SrPd6Sb4 (P-6m2, hexagonal), Y replacing Sr (Y_Sr), 1 in 6 / DFT-r2SCAN (remark: doubtful: it includes the strain energy of another functional's geometry) / substitution energy: -0.05 eV
CaCu8Zn4 (C2/m), In substituting for Zn, 1 in 8 / r2SCAN+SOC (remark: doubtful: it includes the strain energy of another functional's geometry) / substitution energy: 0.58 eV
chalcopyrite CuGaTe2 (I-42d), Pt substituting for Ga, 1 in 8 / rev-vdW-DF2 (remark: doubtful: it includes the strain energy of another functional's geometry) / substitution energy: 1.34 eV
CaAg2 (Imma, orthorhombic), Hf replacing Ca (Hf_Ca), 1 in 8 / r2SCAN+SOC (remark: doubtful: it includes the strain energy of another functional's geometry) / substitution energy: 2.12 eV
InGa4Sb5 (I-4, tetragonal), Hg replacing Ga (Hg_Ga), 1 in 12 / DFT-HSE06 (remark: doubtful: it includes the strain energy of another functional's geometry) / substitution energy: 1.12 eV
wolframite indium tantalate, Re replacing Ta (Re_Ta), 1 in 4 / TPSS (remark: doubtful: it includes the strain energy of another functional's geometry) / substitution energy: 5.93 eV
AuAgIn (P3m1, trigonal), Zn replacing In (Zn_In) (site 4 of 4), 1 in 16 / PET-OMat-S (machine-learned potential) / substitution energy: -0.08 eV
GaAlS3 (R32, rhombohedral), Se replacing S (Se_S) (site 1 of 2), 1 in 24 / DFT (LDA) (remark: doubtful: it includes the strain energy of another functional's geometry) / substitution energy: 0.70 eV
Ta5Mo (P-3m1), V substituting for Mo, 1 in 6 / MACE-MPA-0 (machine-learned potential) / substitution energy: 0.54 eV
MgSn2 (R32), In substituting for Mg, 1 in 8 / BEEF-vdW (remark: doubtful: it includes the strain energy of another functional's geometry) / substitution energy: 0.13 eV
TiRhCuSn (F-43m), Zr substituting for Ti, 1 in 8 / WC (remark: doubtful: it includes the strain energy of another functional's geometry) / substitution energy: -0.31 eV
Cd5HgSe6 (P31m, trigonal), Au replacing Cd (Au_Cd) (site 2 of 2), 1 in 15 / DFT (LDA) (remark: doubtful: it includes the strain energy of another functional's geometry) / substitution energy: 2.32 eV